formula  system  theory  remark  result
non-crystalline Ga2O3  O atom (bonded to 3 Ga; 3.00 Å from the defect) at an O vacancy (charge 0; the missing O was bonded to 3 Ga; nearest metals Ga at 1.4 Å, Ga at 1.7 Å, Ga at 2.3 Å, Ga at 3.3 Å and Ga at 3.4 Å)  r2SCAN  not checked against measurements; a learned potential made the glass; includes a lasting rearrangement of the glass; with the core hole its sign may differ  initial-state contribution to the O 1s binding energy shift from the average over O atoms in the defect-free film -0.33 eV; initial-state oxygen 1s core-electron binding energy minus that of the same atom without the defect -0.70 eV
In-Ga-Zn oxide (amorphous, 5:1:6 metal atomic ratio)  O atom (bonded to 2 In and 2 Zn; 3.27 Å from the defect) at interstitial H (charge -1; as a hydroxyl; nearest metals Zn at 2.6 Å, In at 2.7 Å, Ga at 2.8 Å, Zn at 2.8 Å and In at 2.8 Å)  LAK on r²SCAN geometries  such values missed their lab check; a learned potential made the glass; it may ionize in a larger cell; metals trap two of the electrons, and in HSE06 such forms are almost never as stable as charge +1  NQCC C_Q for ¹⁷O 2.49 MHz